DFT results

- slab of orthorhombic Hf₀.₅Zr₀.₅O₂ between the (001) faces of two tungsten electrodes, with a further 6.0 O atoms per square nanometre, O atom (bonded to 1 Hf at 2.09 Å and 2 W at 2.09 to 2.14 Å; 1.4 Å outside the electrode's outer plane that the polarization points away from) in a stack: PBEsol ΔSCF on r²SCAN geometries (remark: atoms' shifts narrowly missed their lab check; one small model of the interface; the stack has a lower, rebuilt form; the shift's zero is unsure by a few tenths of an eV) O 1s photoelectron peak shift in binding energy, zeroed at the mean line 3 to 5.5 Å into the orthorhombic Hf₀.₅Zr₀.₅O₂ from the metal -0.32 eV, initial-state part of the O 1s shift (relative to the mean line 3 to 5.5 Å from the metal in the orthorhombic Hf0.5Zr0.5O2) 0.35 eV, final-state (screening) part of the O 1s shift (relative to the mean line 3 to 5.5 Å from the metal in the orthorhombic Hf0.5Zr0.5O2) -0.67 eV
- hydroxylated monoclinic HfO₂(1̄11) surface with terminal and bridging OH densities of 2.3 and 2.3 nm⁻², respectively, reaction O-H* + Ru(EtCp)(dmpd) → O-Ru(EtCp)* + Hdmpd (first ligand exchange; dmpd = 2,4-dimethylpentadienyl), A = 1.31 nm² per surface cell: RPBE//r²SCAN+rVV10 (remark: not checked against measurements) reactant adsorption energy (negative if bound) 0.45 eV, reaction energy after desorption of the gaseous product, relative to the separated reactants 1.46 eV, energy change from the separated reactants to the separated products, at the energetically preferred site found 0.93 eV, E(adsorbed products) − E(separated reactants), before desorption 1.36 eV, desorption energy of the gaseous product 0.10 eV
- NiSi₂ deposition on Si-terminated NiSi₂(111) by thermal ALD with alternating exposures to first (η⁵-C5H5)Ni(η³-C3H5) and then SiH₂Cl₂, doses: 10 Pa for 2 s then 100 Pa for 10 s, with 5 s purges: a mean-field microkinetic model on rev-vdW-DF2 (worse than guessing on published processes) (remark: this model missed its lab check; growth from the precursor alone may be false; the model has no sink for the precursor's carbon, so any that stays limits growth; some by-products' volatility is assumed; saturation is unsure, as dense layers rebuild the surface; self-limited growth, off the film's composition, with solid C favoured; not yet steady) net growth per cycle (GPC) of Ni at 400 °C 0.26 atoms/nm², net growth per cycle (GPC) of Si at 400 °C 0.13 atoms/nm²
- amorphous indium gallium zinc oxide with an atomic ratio of In:Ga:Zn = 2:1:1, O atom (bonded to 2 In and 2 Zn at 1.94 to 2.12 Å), undefected host, quenched structure no. 4: r2SCAN meta-GGA (remark: such values missed their lab check; a learned potential made the glass) ¹⁷O quadrupole coupling C_Q (eQV_zz/h) -2.64 MHz, quadrupolar asymmetry 0.25
- 4H-SiC (P6₃mc), gold atom occupying a silicon lattice site (Au(Si)), at the 2b Wyckoff position with 4 C nearest neighbours, average distance 1.89 Å: r2SCAN meta-GGA r_min(Au–C), charge state q = -1 2.13 Å, distance of the Au atom from the lattice site, charge -1 0.02 Å, r_min(Au–C), charge state q = -2 2.14 Å, distance of the Au atom from the lattice site, charge -2 0.02 Å, r_min(Au–C), charge state q = -3 2.16 Å, distance of the Au atom from the lattice site, charge -3 0.02 Å
- Al8Mo3 (C2/m), Cl on Al's site, the 4i Al site whose nearest neighbor is Al at 2.68 Å, cell with β = 101°: r2SCAN meta-GGA defect relaxation volume (220-site supercell) 3.7 Å3, distance from the point-defect atom to the closest molybdenum atom 2.49 Å, displacement of the Cl defect atom from its site center 0.29 Å, distance from the point-defect atom to the closest aluminum atom 2.40 Å
- amorphous form of HfF₄, reaction Hf(CH3)2* + F* + Al(CH3)3(g) → Hf(CH3)3* + AlF(CH3)2(g) at a top Hf atom (originally bonded to 6 F), surface area of 1.39 nm² per cell: rev-vdW-DF2//r²SCAN+rVV10 (remark: not checked against measurements; one site of one small amorphous model) ΔE of ligand uptake 0.71 eV
- clean Ru(0001) surface, MoO2Cl2 adsorbed on a full inhibitor layer of bis(dimethylamino)dimethylsilane (bound by SiMe2(NMe2)2 → SiC6H17N2* + ½ H2; 1.9 per nm²), less one molecule per cell,, lateral cell area 1.57 nm², under 10 Pa of gas: transition-state theory on rev-vdW-DF2//r²SCAN+rVV10 (remark: not checked against measurements; with estimated vibrations) log10(equilibrium coverage) of the molecularly adsorbed species at 400 °C, as a fraction of sites and with reactions neglected 0.0